First-principles data

crystal & space group & case & method & result \\
\hline
monoclinic AsO10P4Ta & Pc, No. 7 & - & DFT (PBE) & electron effective mass m* 1.60 m0 \\
alpha-quartz germania & - & under uniaxial strain of -1.5% in the [1-100] direction & WC & strain energy 0.376 meV per atom; stress along the uniaxial loading direction (positive for tension) -0.642 GPa \\